Computed values

| Compound | Case | Theory | Remark | Result |
|---|---|---|---|---|
| (10-10)-oriented β-Si3N4 covered by NH2 and NH species at respective areal densities of 4.5 and 4.5 per nm² | etch step (*N)3Si(NH2) + HF(g) + NH3(g) → (*N)3SiF + NH3(g) + NH3(g) (HF replacing NH2, with NH3 as the proton's relay), lateral cell size: 1.32 nm² | HSE06-D3(BJ)//r2SCAN+rVV10 with a CCSD(T) cluster correction | not checked against measurements; a proton is already shared or passed in the adsorbed state | coadsorption energy E_coads of both reactant molecules (negative = bound) -1.22 eV |
| α-quartz SiO2(0001) with 9.7 geminal silanols per nm² | etch step (*O)2SiF2 + HF(g) + MeOH(g) → (*O)SiF3 + *OH + CH3OH(g) (HF breaking the Si-O back bond, with MeOH as the proton's relay), 1.44 nm² cell | r2SCAN+rVV10 | not checked against measurements | coadsorption energy E_coads of both reactant molecules (negative = bound) -1.54 eV; overall reaction energy (isolated reactants to isolated products) -0.09 eV; ΔE_rxn (separated reactants → separated products, best site found) -0.44 eV; reaction energy before product desorption (relative to isolated reactants) -0.66 eV |
| Si(100)-(2×1), with one H on each dimer atom | etch step (*Si)2(*SiH)SiF + HF(g) + H2O(g) → (*Si)2SiF2 + *SiH2 + H2O(g) (HF breaking the Si-Si dimer bond, with H2O as the proton's relay; biaxially strained by +2%), 1.23 nm² cell | RPBE//r2SCAN+rVV10 | not checked against measurements | coadsorption energy E_coads of both reactant molecules (negative = bound) -0.33 eV |